Simulation summary

interstitial boron at the commensurate interface between C54-phase TiSi₂(001) and nitrogen-terminated TiN(111), ground-state site, one solute per 1.38 nm², 7:19 surface-cell ratio, relative rotation 4.2°, TiN under -3.1% and -3.6% strain, lattice constants a < b < c by r²SCAN (remark: an idealized interface, with no sites tried inside the TiN) => nearest N neighbor distance of the B solute 1.48 angstrom, atoms-in-molecules (AIM) charge of the B solute atom 0.10 e, B solute Voronoi volume 10.9 Å³